Simulation summary

In-Ga-Zn oxide (amorphous, 10:1:1 metal atomic ratio), O atom (bonded to 4 In; 2.98 Å from the defect) at an O vacancy with one H 2.3 Å away (charge -1; as H on metal; the missing O was bonded to 3 In; the metals nearest to the vacant site are In at 1.5 Å, In at 1.9 Å, In at 2.3 Å, In at 3.1 Å and In at 3.5 Å) / r²SCAN (remark: such values missed their lab check; a learned potential made the glass; it may ionize in a larger cell; metals trap two of the electrons, and in HSE06 such forms are almost never as stable as charge +1) / ¹⁷O quadrupole coupling constant (C_Q): -0.95 MHz / quadrupolar asymmetry parameter η$_{Q}$: 0.38
rhombohedral BaTiO$_{3}$ (R3m), substitutional Ru on the Ti site / DD-RSH-CAM / most positive stable charge: 3 e / lowest stable defect charge state: -2 e
hydroxylated hexagonal La2O3(0001), with 10.0 OH per nm², reaction OH* + NH3 → NH2* + H2O (surface group's replacement), 1.20 nm² cell / RPBE//r2SCAN+rVV10 (remark: not checked against measurements; a higher saddle may lie on the way; a lower path may exist; the path ends above the lowest product, and the step's own rise may be far lower; the product isn't quite the equation's; the saddle covers only a later part of the step) / overall activation energy, largest rise from any state to a later one, with desorption included: 1.42 eV
4H-SiC (P6$_{3}$mc), substitutional La on the Si site, 4H, Si(k) site, neutral charge state, 1 unpaired electron / GGA-PBEsol (remark: from a small supercell, whose images affect the defect strongly; the force constants are rough; sensitive to a small gap between the defect's levels) / bond-stretching force constant k between La and its nearest C neighbor: 9.3 eV/Å² / k$_{stretch}$(La–C) for the 2nd–4th closest C atoms to La: 9.4 eV/Å²
hydroxylated wurtzite ZnO(0001) (5.6 bridging OH/nm²), surface O atom (bonded to H and 2 Zn; accepting an H bond from O; 0.2 Å above the adsorbate-free surface's top heavy atom) beside the adsorbed product of the step O-H* + InMe2(dmp) → O-InMe(dmp)* + CH4 (dmp = 3-dimethylaminopropyl), areal coverage of 0.92 per square nanometer / r2SCAN ΔSCF on r2SCAN+rVV10 geometries (remark: its lab check passed, but had no case like this; the slab has an unscreened polarization field; the product may have lower forms) / final-state contribution to the O 1s core-level shift relative to the substrate peak: 0.95 eV
cleavage of the Y–O bond by HF in water for the YCl$_{2}$(H$_{2}$O)-OY(OH)$_{2}$(H$_{2}$O) cluster model of Y$_{2}$O$_{3}$, explicit solvation by 3 further H2O, 1 mol dm⁻³ etchant, mechanism in which the metal first coordinates the new ligand / r2SCAN-D4/SMD//B3LYP-D4 (remark: this method missed its lab check; another path, with a much lower barrier, may be taken instead; the metal has fewer neighbors than in many solids, so may react far more easily than its film; the metal may hold too few waters; ωB97M-V's barriers on metals are below measured ones; forms with a further bridge, which can be much lower, were left out) / ΔG‡(25 °C, largest rise from reactants or any earlier minimum): 43.6 kJ/mol / per-bond log10 TST rate (rate in s⁻¹) for 1 M etchant at T = 25 °C: 5.2
β-Si3N4(0001) with 6.0 NH2 and 6.0 NH per nm², gain peak (mostly the symmetric N-H stretch of weakly hydrogen-bonded NH2 bonded to Hf and Si) in the infrared difference spectrum (after less before, reacting groups only, field normal to the surface, 20 cm-1 line width) of the step N-HfCl2(NH2)* + NH3 → N-HfCl(NH2)2* + HCl (earlier: HfCl4 binds at N-H and loses Cl as HCl, then NH3 replaces the grafted group's Cl with NH2, releasing HCl), 1.5 nm² cell / r2SCAN+rVV10 (remark: not checked against measurements; the product may have lower forms) / infrared intensity per cell of a single line as high as the gain peak: 24 km/mol
transition state in the aqueous cleavage of the B-O bond of [BF3-OSiH3]⁻ (a cluster model of borosilicate glass) by water, 3 further explicit waters, in pure water, direct path with no adduct; at this point: B-O forms and B-O breaks / ωB97M-V/SMD//B3LYP-D4 / Wiberg bond order between the central B and the leaving O: 0.11 / IAO partial charge of the central B: 1.13 e / IAO charge on the leaving O: -1.03 e / Wiberg bond order (WBO) of the forming boron–oxygen bond: 0.18